| Formula | Symmetry | Theory | Result |
|---|---|---|---|
| PtIr2Ni3Ta2 | No. 11 | r²SCAN | ΔE vs. competing phases 22 meV per atom; DOS at E_F 0.45 per eV per atom |
| NiRb2O2 | No. 139 | r²SCAN | crystallographic density D_x 3.85 g cm⁻³; ΔE vs. competing phases -40 meV per atom; cohesion energy 3.67 eV per atom |
| WMnO3F3 | No. 1 | r2SCAN+U | atomic volume 13.1 Å^3/atom |
| MoRa3O6 | No. 2 | r²SCAN | formation energy -2.67 eV per atom |